| Crystal | Symmetry | Case | Functional | Remark | Result |
|---|---|---|---|---|---|
| tetragonal LaAgMo2O8 | #82 | free holes | HSE06 + spin-orbit coupling | The holes are so heavy that they may hop rather than move in bands, which the calculation assumes | Seebeck coefficient at 300 K (doping 1e+18 per cm³) 734 μV/K; Seebeck coefficient at 300 K (doping 1e+19 per cm³) 536 μV/K; Seebeck coefficient at 300 K (doping 1e+20 per cm³) 339 μV/K; Seebeck coefficient at 300 K (doping 1e+21 per cm³) 152 μV/K |
| AgScV2O7 | C2 | - | r2SCAN meta-GGA | signs depend on the cell's orientation | piezoelectric stress coefficient (e14) -0.32 C/m²; piezoelectric stress coefficient (e16) 0.27 C/m²; piezoelectric stress coefficient (e21) 0.18 C/m²; piezoelectric stress coefficient (e22) -0.24 C/m²; piezoelectric stress coefficient (e23) 0.11 C/m²; piezoelectric stress coefficient (e25) 0.03 C/m² |
| tetragonal CdBeSe2 | #122 | for T = 300 K | r2SCAN meta-GGA | - | lattice thermal conductivity (a) 7.6 W/(m K); lattice thermal conductivity (b) 7.6 W/(m K); lattice thermal conductivity (c) 6.3 W/(m K) |
| monoclinic Cu2ZnGeTe3S | #8 | free holes | HSE06 + spin-orbit coupling | - | highest power factor over relaxation time (with a coefficient of at least 100 microvolt per K, 300 K) 3.8 ×10¹⁰ W/(m K² s); highest power factor over relaxation time (with a coefficient of at least 100 microvolt per K, 600 K) 28 ×10¹⁰ W/(m K² s) |